Calculated properties

crystal, symmetry, system, theory, remark, result
KNa2Cu3P2, #166, "neutral hydrogen at an interstitial site (H(i)), periodic cell with 32 atoms", PBEsol, -, calculated gap between filled and empty levels 0.000 eV
InGa2B2P5, R3m, "(11-20) surface, 7.3 Å film", r²SCAN+D3(BJ)-ATM, -, ionization energy 5.32 eV
MgMn2Cl6, C2/m, "sheet, 1 layer", vdW-DF2, not the ground state, formation energy -1.56 eV per atom
MgCdS2, #115, "(100) surface plane, 18.3-Å-thick slab", r2SCAN, -, surface energy 0.57 J/m²
Cu3Ga8Ge4, #5, -, r²SCAN+rVV10, -, volume 16.7 Å³ per atom
HfZr3Cl8, Cm, -, rVV10, -, formation energy -1.82 eV per atom
Nb3Mo13, #38, "rhenium-on-molybdenum substitution (Re(Mo)) (site 6 of 7), 1 out of 26", PBEsol, -, density of states within about 0.4 eV of the Fermi level 0.569 states/eV per atom
CaHgBr2, #166, "(11-20) surface plane, 10.4-Å-thick slab", optB88-vdW, -, ionization energy 5.85 eV
VMoNi12InGa, #107, -, r2SCAN, -, density of states within about 0.4 eV of the Fermi level 0.737 states/eV per atom; energy of mixing from VMoNi12In2 and VMoNi12Ga2 in the I4/mmm structure 8.311 meV/atom
TiNbMoCo, #44, "(010) surface plane, 4.3-Å-thick slab", HSE06, -, density of states within about 0.2 eV of the Fermi level 1.060 states/eV per atom
RhNi3Se8, #164, "neutral selenium-on-nickel antisite defect (Se(Ni)), 36-site supercell, all Δμ = 0 relative to the elemental phases", SevenNet-l3i5 (machine-learned potential), doubtful: it includes the strain energy of another functional's geometry, formation energy 1.41 eV
ZrNb2N3, #155, "neutral vacant zirconium site (Va(Zr)), 48-site supercell, all Δμ = 0 relative to the elemental phases", HSE06, doubtful: it includes the strain energy of another functional's geometry, formation energy 3.10 eV